formula  symmetry  method  mean infrared-active phonon frequency [1/cm]
Ca2Fe4GdNaO24Ti8  Pmm2, no. 25  derived from displacements and Berry phases for the dielectric response (r2SCAN+U)  103